1. GeSi7 (P-43m), Ge vacancy: r²SCAN with HSE06 band edges N<sub>unpaired</sub> (q = +1) 1, N<sub>unpaired</sub> (q = 0) 0.00, N<sub>unpaired</sub> (q = -1) 1
2. Pb<sub>2</sub>Ti<sub>3</sub>O<sub>8</sub> (#12), O vacancy defect (Vac<sub>O</sub>), 8j site at (0.09, 0.23, 0.89), most favorable growth conditions for the defect: r²SCAN+rVV10 with HSE06 band edges (remark: further charges may be stable) formation energy E<sub>f</sub> of the defect with charge +2 for a Fermi level at the top of the valence band -2.33 eV, formation energy E<sub>f</sub> of the defect with charge 0 for a Fermi level at the top of the valence band 2.30 eV